First-principles data

DFT (r2SCAN) predicts that Al1 Nd1 Ni1 in #189 has a density of 6.61 g/cm³, an energy above competing phases of 7 meV/atom and a states at Fermi level of 0.71 per eV per atom.
DFT (r2SCAN) gives Ga16 Pt16 Ta15 Ti1 in #217 a density of 13.34 g/cm³, an energy above competing phases of 11 meV/atom, a cohesive energy of 6.12 eV/atom and a states at Fermi level of 0.34 per eV per atom.